Simulation summary

formula & symmetry & system & functional & result \\
\hline
GeBi$_{2}$Te$_{4}$ & R$\bar{3}$m, No. 166 & Ti replacing Bi, 1 in 8 & r2SCAN+rVV10 & unit cell dimension a 4.313 angstrom; cell parameter along the c axis 41.77 angstrom; mean distance between the dopant and its 6 nearest neighbours 2.891 angstrom; relative change in volume per atom -1.464 % \\
Pt$_{2}$Sn$_{3}$S$_{10}$ & C2/m, No. 12 & nanosheet, 1 layer & rVV10 & directionally averaged hole effective mass (harmonic mean) 0.608 mₑ \\